Simulation summary

We ran HSE06 + SOC on the GaAs0.1875Sb0.8125/InP heterojunction grown on GaAs0.1875Sb0.8125(001) and found that its conduction band discontinuity ΔEc (positive if higher in InP) is -0.227 eV, its valence band discontinuity ΔEv (positive if higher in GaAs0.1875Sb0.8125) is 0.805 eV, its calculated energy gap of GaAs0.1875Sb0.8125 is 0.549 eV and its calculated energy gap of InP is 1.127 eV. We ran HSE06 on antimony substituting for arsenic at the Pt(001)/GaAs(001) interface (1.56×10¹⁴ per cm²) (remark: an idealized interface; the same calculation in r2SCAN failed its lab check on Si and Ge) and found that its relative energy (As site in bulk-like GaAs vs. main interface site) is 0.36 eV, its ΔE vs. main interface site (As site, GaAs atomic layer 4) is 0.31 eV and its energy at the As site in the second atomic layer of GaAs relative to the main interface site is 0.00 eV.